r2SCAN+rVV10 gives aniline adsorbed on α-quartz SiO2(0001) with 9.7 F per nm² (coverage 0.70 per nm², intact) a slab deformation energy of 1.07 eV, an E_def(adsorbate) of 0.06 eV, an interaction energy between the distorted adsorbate and distorted surface of -1.73 eV and a non-local van der Waals contribution to the adsorption energy of -0.28 eV.

r2SCAN+rVV10 predicts that the band of the antisymmetric Hf-O stretch of O bonded to three Hf (mixed with the skeletal bend at Hf bonded to seven O; one mode per cell) at the reacting site before the step HfCl3* → HfCl2* + Cl* (earlier: HfCl4 dissociates at its bond to Cl) on (-111)-oriented monoclinic HfO2 with a bare surface (1.3 nm² cell) has a mean bond length ⟨r⟩ of the stretching bonds of 1.950 Å, a Cartesian interatomic force constant along the bond of 16.4 eV/Å² and a relative weight of the specified vibration in the band of 48 %.

DFT-HSE06 gives a chlorine–carbon defect pair (Cl_O–C_Al) in α-aluminum oxide (R-3c, rhombohedral) (charge +1, spin 1/2, about C1 symmetry, nucleus: O with 1 C at 1.35 Å and 2 Al at 1.87 to 2.17 Å, 1.35 Å from the atom with the most spin) a ¹⁷O hyperfine coupling (A_xx + A_yy + A_zz)/3 of -24.1 MHz, a uniaxial hyperfine constant b of the oxygen-17 nucleus (A∥ = a + 2b) of -10.6 MHz, a ¹⁷O NQCC of -8.82 MHz, an electric field gradient asymmetry parameter of 0.60, a local spin population from Voronoi analysis of 0.053 electrons and an atomic s spin population ρ_s (PAW sphere) of 0.002 electrons.

r2SCAN+rVV10 predicts that a C atom (in C5H5; bonded to H and 2 C, and to Si of the surface; one of 2 alike) of the adsorbed product of the step MgCp2 → Mg(C5H5)* + C5H5* on pristine p(2×2)-reconstructed Si(100) with buckled dimers (coverage 0.85 per nm²) (remark: the product may have lower forms) has an interatomic distance between bonded C and H atoms of 1.09 Å, a shortest C–C bond of 1.42 Å, a longest C–C bond length of 1.47 Å, an interatomic distance of the C-Si bond (adsorbate to substrate) of 2.15 Å and a vertical offset Δz from the highest non-H atom of the pre-adsorption surface of 1.5 Å.

r2SCAN + T-matrix and Boltzmann transport predicts that phosphorus at an interstitial site (P_i) in 3C-silicon carbide (charge +1, no free-carrier scattering, 1e20 defects/cm³) (remark: this method missed its lab check on dopants that give free carriers; the defect's scattering is probably a little low) has an average phonon-defect scattering rate at 2 THz of 0.95 ns⁻¹, an average phonon-defect scattering rate at 3 THz of 7.1 ns⁻¹, an average phonon-defect scattering rate at 4 THz of 49 ns⁻¹, an average phonon-defect scattering rate at 6 THz of 290 ns⁻¹, an average phonon-defect scattering rate at 8 THz of 220 ns⁻¹ and an average phonon-defect scattering rate at 12 THz of 140 ns⁻¹.

HSE06 ΔSCF on r2SCAN+rVV10 geometries gives an O atom (in C6O5W; bonded to C; 5.1 Å above the adsorbate-free surface's top heavy atom; one of 2 alike) of reacted W(CO)6 (split into C6O5W (on Ga and N) and O (on Ga)) on bare GaN(10-10) (coverage 1.01 per nm²) (remark: its lab check passed, but had no case like this; other products may be lower) an O 1s core-level binding energy (CLBE, from the surface's pre-adsorption vacuum level, aligned to one measured peak) of 537.94 eV.